Simulation summary

compound & space group & system & method & remark & result & experimental value \\
\hline
monoclinic Ca$_2$N$_8$Si$_5$ & Cc, No. 9 & - & r2SCAN+rVV10 & - & ΔE$_f$ -1.47 eV/atom & - \\
zinc-blende beryllium monosulfide & F$\bar{4}$3m, No. 216 & - & HSE06 & - & ΔE$_f$ -1.20 eV/atom & formation enthalpy = -56 kcal/mol, or -1.21 eV/atom (zincblende, 298.15 K, solution calorimetry) \\
CuAl2-type NiTa$_2$ & - & (3 3 2) surface plane, spin-unpolarized & r2SCAN & - & work function 4.32 eV & - \\
triclinic Ni$_5$O$_{16}$P$_4$ & P$\bar{1}$, No. 2 & - & r2SCAN & - & bulk elastic modulus 86 GPa & - \\
SrMgCu4 & F-43m & - & r2SCAN & - & average vacancy-set energy 0.63 eV & - \\
D1a MoNi$_4$ & - & (1 2 1) surface plane, spin-unpolarized & r2SCAN & - & work function 5.04 eV & - \\
orthorhombic GaGe$_3$Ti$_2$ & Amm2, No. 38 & (0 0 1) surface plane & r2SCAN & on the first side of (001), next to Ge and Ti & energy barrier for dissociating gaseous N$_2$ on the surface (r²SCAN) 1.37 eV & - \\
cubic CuRhZr$_2$ & Fm$\bar{3}$m, No. 225 & - & r2SCAN & - & magnetization M 0.00 μ_B/atom & - \\
tetragonal ordered Cd$_{0.2}$Zn$_{0.8}$Se & I$\bar{4}$, No. 82 & neutral Cd vacancy (VCd) & r2SCAN+rVV10 & - & total magnetic moment difference (cell with one vacancy minus perfect cell) 0.00 μ_B & - \\
V3Mn2Ru & P4/mmm & (111) surface & r2SCAN & - & work function 4.24 eV & - \\
ZnBeTe2 & P-4m2 & Br on Te's site & the study of a defect in HSE06 (with r2SCAN+rVV10's lattice and size correction) & - & E$_C$ − E$_D$ (HSE06) 0.59 eV; HSE06 defect acceptor level above the VBM 1.91 eV; depth of the deepest CTL from the closest band edge (HSE06 hybrid functional) 0.59 eV & - \\
Mg7NiMo16O32 & C2 & - & r2SCAN+U & - & magnetization M 0.04 μ_B/atom & - \\